r²SCAN+rVV10 predicts that initially bare amorphous HfO2, after adsorbing 7.5 HBr per nm² (1.20 nm² cell) (remark: a rebuilt layer, which a real surface needn't reach; one patch of a glass that a learned potential made) has a mean atoms-in-molecules (AIM) charge by Bader partitioning for added Br with Hf coordination number 1 of -0.58 e and a mean length of the Br-Hf bonds formed by added Br with Hf coordination number 1 of 2.500 Å.

PBEsol on r²SCAN+rVV10 geometries predicts that a shorted capacitor of polar (Pca21) Hf0.5Zr0.5O2 (111) between Ir(111) electrodes (6 cation planes thick, ordered alloy, fcc Ir strained to fit the film, abrupt single-domain model, polarization counted from cubic fluorite) (remark: the same calculation in r2SCAN+rVV10 missed its lab check; includes any change in the interface's bonding) has a switching-induced shift of the electron injection barrier (P away from minus toward the electrode) of -0.13 eV.

DFT-r2SCAN gives an O atom (bonded to 2 Ga and 1 Zn; 3.80 Å from the defect) at an O vacancy (charge +2; the missing O was bonded to 1 In, 1 Ga and 1 Zn; nearest metals Ga at 2.3 Å, Zn at 2.4 Å, In at 2.5 Å, Ga at 2.7 Å and Zn at 3.2 Å) in a-In–Ga–Zn–O with cation ratio In:Ga:Zn = 1:3:6 (remark: not checked against measurements; a learned potential made the glass; without the cell's charged background, about 0.2 eV higher per unit of positive charge; with the core hole its sign may differ) a ΔE_B(O 1s, initial state) with respect to the pristine-film O average of -0.19 eV and an initial-state O 1s core-level binding energy shift relative to the same atom in the defect-free structure of 0.04 eV.

transition-state theory on optB88-vdW//r²SCAN+rVV10 predicts that the reaction O-H* + HfCp2Cl2 → O-Hf(C5H5)2Cl* + HCl (HfCp2Cl2 = dichlorobis(cyclopentadienyl)hafnium) on a-SiO2 slab with 4.1 surface OH per nm² (1.45 nm² cell, gas at 10 Pa) (remark: r2SCAN+rVV10 missed its lab check on sticking probabilities; a lower path may exist; one patch of a glass that a learned potential made; the adsorbed and transition states count from slightly different forms of the surface; the slab has a lower form) has a log10(net TOF / s⁻¹) at 150 °C, without competing reactions of 0.0, a log10(net TOF / s⁻¹) at 250 °C, without competing reactions of 1.7, a log10(net TOF / s⁻¹) at 350 °C, without competing reactions of 1.1 and a log10(net TOF / s⁻¹) at 450 °C, without competing reactions of 0.5.

r²SCAN + T-matrix and Boltzmann transport gives Cd on Si's site in 3C-SiC (space group F-43m) (charge +1, 3 unpaired electrons, no free-carrier scattering) (remark: this method missed its lab check on dopants that give free carriers; the defect's scattering is probably a little low; leaves out scattering by the defect's spin or reorientation; may not be converged in the phonon mesh; rough, as it's largely extrapolated to long waves) a lattice thermal conductivity (LTC) with 1 × 10^21 defects/cm^3 at T = 300 K of 62.2 W m⁻¹ K⁻¹.

unimolecular rate theory on r²SCAN-D4//PBE0-D3(BJ) predicts that gaseous Al(CH3O)Cl2 (10 Pa in 100 Pa of N2) (remark: the same calculation in ωB97M-V missed its lab check on main-group rates) has a log10 of the total unimolecular decomposition rate constant in s⁻¹ at 100 °C, one-step channels of -13.6, a log10 of the total unimolecular decomposition rate constant in s⁻¹ at 200 °C, one-step channels of -7.4, a log10 of the total unimolecular decomposition rate constant in s⁻¹ at 300 °C, one-step channels of -3.7, a log10 of the total unimolecular decomposition rate constant in s⁻¹ at 400 °C, one-step channels of -1.2 and a T_dec (total one-step unimolecular decomposition rate = 0.01 s⁻¹) of 365 °C.

B2GP-PLYP-D3(BJ)//ωB97X-D3(BJ) gives dissociative electron ionisation of isolated W(OH)2 (products: W(OH), OH⁺, 2 e⁻) (remark: not checked against measurements; a ground state's spin is unsure) a 0 K thermochemical threshold energy of 18.44 eV.

RPBE//rev-vdW-DF2 predicts that the reaction Al(CH3CH(CH2)CH3)3* → Al(CH3CH(CH2)CH3)2* + CH3CH(CH2)CH3* on Al/Ni-terminated NiAl(110) (remark: this method puts whole depositions too far uphill) has a ΔE of reaction with adsorbates at infinite separation of -0.35 eV.

DFT-r2SCAN predicts that regular In-O bonding site near the all-amorphous interface of Al2O3 on In3GaZn2O8 (3.3 Å into the amorphous In3GaZn2O8 from interface 2, total charge 0, reaction: In-O + H2 → In-H + H-O) (remark: one path at one site in one model; the bonds that change differ from those named; an end point may not be fully relaxed; more than one step, with one saddle converged; the path dips below its end; only H's modes are counted; not checked against measurements) has a ΔE_ZPE‡ (forward, H) of -0.055 eV, a ZPE correction to E_a,fwd with D in place of H of -0.039 eV, a change in reverse barrier height due to zero-point energy, H case of -0.134 eV, a ZPE correction to the reverse activation energy (D) of -0.095 eV, a zero-point energy of the products minus that of the reactants, with hydrogen of 0.080 eV and a ZPE correction to the reaction energy (D) of 0.057 eV.

DD-r²SCAN gives P at the O position in MgO (magnesium oxide) (in its lowest form at each charge) (remark: not checked against measurements) a (+/0) donor level above the valence band of 3.26 eV, a pressure coefficient of the (+1/0) transition level relative to the valence band maximum of 12 meV/GPa and a pressure coefficient of the energy separation from the (+1/0) level up to the CBM of 52 meV/GPa.

r²SCAN-D4//ωB97X-D3(BJ) predicts that the dissociative attachment process e + MoCl2(OH) → Cl + MoCl(OH)⁻ in the gas phase (remark: not checked against measurements) has a 0 K thermochemical threshold energy of 2.78 eV.

DFT-HSE06 gives a Si vacancy near the interface of SiO2 on the polar faces of 4H-SiC (model 4) (3.8 Å into the 4H-SiC from interface 2, the C face, (000-1), of 4H-SiC against SiO2, at a site bonded to 4 C) (remark: one site in one model; the defect moves or rebonds away from this site; this method missed its lab check) an optical transition level for charge +2 → +1 above E_V of 4H-SiC of 1.69 eV, a structural relaxation energy after vertical charging, q = +2 to q = +1 of 0.42 eV, an optical transition level for charge +1 → +2 above E_V of 4H-SiC of 0.81 eV, a structural relaxation energy after vertical charging, q = +1 to q = +2 of 0.45 eV and a ΔQ = (Σ m_i ΔR_i²)^½ between charge states +2 and +1 of 0.9 amu^½ Å.

scalar-relativistic r²SCAN gives a pair of neutral Ar and Co atoms in vacuum (lowest electronic state found, spin-unrestricted) a N↑ − N↓ at 1.1 Å separation of 1, a N↑ − N↓ at 1.2 Å separation of 1, a N↑ − N↓ at 1.3 Å separation of 1, a N↑ − N↓ at 1.4 Å separation of 1, a N↑ − N↓ at 1.5 Å separation of 1 and a N↑ − N↓ at 1.6 Å separation of 1.

HSE06 on r²SCAN geometries gives an O atom (bonded to 1 In, 1 Ga and 1 Zn; 4.00 Å from the defect) at an O vacancy holding two H (charge 0; as one H on metal and a hydroxyl; the missing O was bonded to 3 In; nearest metals In at 2.0 Å, In at 2.1 Å, In at 2.3 Å, Zn at 3.0 Å and Zn at 3.2 Å) in amorphous form of InGaZnO4 (remark: such values missed their lab check; a learned potential made the glass; it may ionize in a larger cell; includes a lasting rearrangement of the glass) a nuclear quadrupole coupling constant C_Q of ¹⁷O of 3.80 MHz.

a mean-field microkinetic model on optB88-vdW//rev-vdW-DF2 (worse than guessing on published processes) gives thermal (plasma-free) ALD of Mo on Mo(110), MoI4 + SiH4 chemistry (doses: 10 Pa for 2 s then 100 Pa for 10 s, with 5 s purges) (remark: this model missed its lab check; self-limited growth) a net Mo growth per cycle at 300 °C of 14 atoms/nm².

PBEsol + Boltzmann transport gives OsSi (space group Pm-3m) (remark: the same calculation in r2SCAN missed its lab check) an electron-phonon resistivity ρ_e-ph at T = 295 K of 4.23 μΩ·cm, an electron-phonon resistivity ρ_e-ph at T = 373 K of 5.46 μΩ·cm and an electron-phonon resistivity ρ_e-ph at T = 673 K of 10.1 μΩ·cm.

ωB97X-D3(BJ) gives gaseous Ru(NH3)⁻ (quartet, in loosely held pieces, anion of: ammineruthenium) a Ru Hirshfeld charge of -0.86 e and a Hirshfeld N_α − N_β for the Ru atom of 3.00.

RPBE on rescaled r²SCAN geometries predicts that C in an interstitial position in intermetallic Ni2Al3 (space group P-3m1, no. 164) (most stable site, C next to 1 Ni and 4 Al, C taken from diamond) (remark: not checked against measurements) has a solution energy E_sol excluding zero-point energy of 2.68 eV.

DFT-r2SCAN gives a Zn atom (neighbours O at 1.93, 1.96, 2.00 and 2.01 Å; nearest metal Zn at 2.79 Å; 2.26 Å from the defect) at an O vacancy (charge +2; the missing O was bonded to 1 In and 3 Zn; nearest metals Zn at 2.3 Å, Zn at 2.3 Å, Zn at 2.5 Å, In at 2.5 Å and Zn at 3.0 Å) in amorphous In-Zn-O with In:Zn = 1:1 (remark: such values missed their lab check; a learned potential made the glass) a QCC C_Q for Zn-67 of 34.4 MHz and a η_Q of 0.23.

PBEsol on r²SCAN geometries gives the silicon recoil atom in Si (space group Fd-3m, no. 227) (bonded to 4 Si, 144-atom cell at 0 K, kicked about 3° off [311], 32° from pointing at a bonded neighbour, on a line that passes 1.2 Å from the Si atom 2.0 Å ahead, one trajectory after a recoil of 11.9 eV) (remark: not checked against measurements) an excess potential energy ΔE_pot over the pristine lattice at the trajectory's highest-energy snapshot of 8.86 eV.

rev-vdW-DF2 gives adsorbed Nb(CH3) on Si-terminated NbSi2(10-12) a net QTAIM charge on the adsorbate of 0.64 e, a change in work function due to adsorption of one adsorbate per 1.53 nm² of -0.15 eV and a highest unscaled harmonic adsorbate frequency ω_max of 2997 cm^-1.

PBEsol ΔSCF on HSE06 geometries gives a Hf atom (bonded to 6 O at 1.98 to 2.16 Å; 1.9 Å into the amorphous HfO2 from the interface) in a stack of HfO2 on Ga-terminated GaAs(001) (remark: atoms' shifts narrowly missed their lab check; one small model of the interface; the frozen core made Hf's shifts 21% too large in test molecules) a Hf 4f binding energy shift relative to the average inside the amorphous HfO2 of -0.36 eV, an initial-state contribution to the Hf 4f core-level shift relative to the mean line inside the amorphous HfO2 of -0.27 eV and a final-state screening component of the Hf 4f XPS shift from the mean line in the bulk-like region of the amorphous HfO2 of -0.09 eV.

r²SCAN with semicore states gives an In atom (bonded to 6 O at 2.11 to 2.37 Å) (the lower in coupling of 2 such) in amorphous In2O3 (defect-free, quenched sample 3) (remark: such values missed their lab check, which had only other elements; a learned potential made the glass) a C_Q(¹¹⁵In) of -220 MHz.

binary-encounter-Bethe (BEB) theory on Hartree-Fock orbitals with an ωB97M-V threshold gives gaseous Ru(EtCp)(CO)2 (name: dicarbonyl(ethylcyclopentadienyl)ruthenium) (remark: not checked against measurements; Hartree-Fock's electronic state may differ from DFT's) an electron-impact total ionization cross section (TICS) at 50 eV of 23.1 Å², an electron-impact total ionization cross section (TICS) at 70 eV of 25.1 Å², an electron-impact total ionization cross section (TICS) at 100 eV of 24.9 Å², an electron-impact total ionization cross section (TICS) at 200 eV of 20.4 Å², an electron-impact total ionization cross section (TICS) at 500 eV of 12.3 Å² and an electron-impact total ionization cross section (TICS) at 1000 eV of 7.54 Å².